Simulation summary

Task: estimate the r2SCAN+rVV10 result for BaS₃Sr₂ (Immm).
Answer: elastic constant (C44) 23.4 GPa, elastic constant (C55) 49.6 GPa and elastic constant (C66) 23.4 GPa

Q: What does r2SCAN+rVV10 give for BOS (P1)?
A: The elastic constant (C44) is 16.0 GPa, the elastic constant (C55) is 12.1 GPa, the elastic constant (C66) is 10.2 GPa, the elastic constant (C14) is -5.2 GPa, the elastic constant (C15) is -3.1 GPa and the elastic constant (C16) is 4.4 GPa.

Q: What does r2SCAN meta-GGA give for Zr3NiAl2N (Fd-3m)?
A: The elastic constant (C11) is 318 GPa, the elastic constant (C12) is 84.6 GPa and the elastic constant (C44) is 113 GPa.

Task: estimate the r2SCAN meta-GGA result for Al₂Au₄Y₃ (C2/m).
Answer: elastic constant (C11) 130 GPa, elastic constant (C12) 88.7 GPa, elastic constant (C13) 70.9 GPa, elastic constant (C22) 184 GPa, elastic constant (C23) 78.2 GPa and elastic constant (C33) 142 GPa

Q: What does r2SCAN+rVV10 give for C₈H₆ClN₃O (P-1)?
A: The elastic constant (C45) is -1.5 GPa, the elastic constant (C46) is 1.3 GPa and the elastic constant (C56) is -2.0 GPa.

Q: What does r2SCAN meta-GGA give for Pd4Pt2Zn (C2/m)?
A: The elastic constant (C11) is 285 GPa, the elastic constant (C12) is 185 GPa, the elastic constant (C13) is 139 GPa, the elastic constant (C22) is 248 GPa, the elastic constant (C23) is 180 GPa and the elastic constant (C33) is 274 GPa.

Q: What does r2SCAN meta-GGA give for Ge₂Mg₅Sr (Immm)?
A: The elastic constant (C44) is 32.3 GPa, the elastic constant (C55) is 41.4 GPa and the elastic constant (C66) is 34.3 GPa.

Task: estimate the r2SCAN meta-GGA result for Ga₅LaPd₂ (Immm).
Answer: elastic constant (C44) 33.9 GPa, elastic constant (C55) 34.2 GPa and elastic constant (C66) 54.2 GPa

Task: estimate the r2SCAN meta-GGA result for C₄SiV₆ (Cmcm).
Answer: elastic constant (C11) 448 GPa, elastic constant (C12) 174 GPa, elastic constant (C13) 154 GPa, elastic constant (C22) 419 GPa, elastic constant (C23) 156 GPa and elastic constant (C33) 446 GPa

Q: What does r2SCAN meta-GGA give for O₃SnTa (C2)?
A: The elastic constant (C44) is 20.9 GPa, the elastic constant (C55) is 20.1 GPa, the elastic constant (C66) is 33.7 GPa, the elastic constant (C15) is -3.4 GPa, the elastic constant (C25) is -1.0 GPa and the elastic constant (C35) is -4.3 GPa.

Task: estimate the r2SCAN meta-GGA result for Ge₂Sc₆SeTe₃ (C2/m).
Answer: elastic constant (C46) -6.7 GPa

Q: What does r2SCAN+U give for BiFeO₅Zn (P2₁/c)?
A: The elastic constant (C11) is 143 GPa, the elastic constant (C12) is 67.0 GPa, the elastic constant (C13) is 75.5 GPa, the elastic constant (C22) is 205 GPa, the elastic constant (C23) is 93.4 GPa and the elastic constant (C33) is 157 GPa.

Task: estimate the r2SCAN+rVV10 result for ordered Hg₀.₅Zn₀.₅Se (Pmn2₁).
Answer: elastic constant (C11) 86.7 GPa, elastic constant (C12) 33.6 GPa, elastic constant (C13) 50.2 GPa, elastic constant (C22) 96.6 GPa, elastic constant (C23) 52.4 GPa and elastic constant (C33) 74.6 GPa

Q: What does r2SCAN+rVV10 give for C₁₇H₁₄Cu₂I₂NP (P-1)?
A: The elastic constant (C11) is 11.5 GPa, the elastic constant (C12) is 9.6 GPa, the elastic constant (C13) is 6.0 GPa, the elastic constant (C22) is 18.8 GPa, the elastic constant (C23) is 10.0 GPa and the elastic constant (C33) is 17.0 GPa.

Q: What does r2SCAN+U give for Co₂Fe₃O₂₄P₆V (P1)?
A: The elastic constant (C24) is -8.5 GPa, the elastic constant (C25) is 1.6 GPa, the elastic constant (C26) is -19.4 GPa, the elastic constant (C34) is -10.7 GPa, the elastic constant (C35) is -18.9 GPa and the elastic constant (C36) is -2.0 GPa.

Task: estimate the r2SCAN+rVV10 result for C₁₂H₁₈Cu₄I₄N₄ (P-1).
Answer: elastic constant (C45) -3.9 GPa, elastic constant (C46) 6.1 GPa and elastic constant (C56) -3.7 GPa